Q: What does r²SCAN + spin-orbit coupling give for orthorhombic TlAu3Rb2 (No. 51) (r2SCAN structure, axes a < b < c)?
A: The ρ₀λ product along a (constant mean free path approximation) is 96.0 ×10⁻¹⁶ Ω m², the ρ₀λ product along b (constant mean free path approximation) is 137 ×10⁻¹⁶ Ω m², the ρλ along the c axis at constant λ is 147 ×10⁻¹⁶ Ω m² and the ρλ product (constant mean free path, from the direction-averaged conductivity) is 122 ×10⁻¹⁶ Ω m².

Task: estimate the LAK result for cubic Rh3ScC (No. 221) (r2SCAN structure) (remark: its Fermi surface is small, so slight doping could change this greatly).
Answer: ρ₀λ product (constant mean free path approximation) 171 ×10⁻¹⁶ Ω m²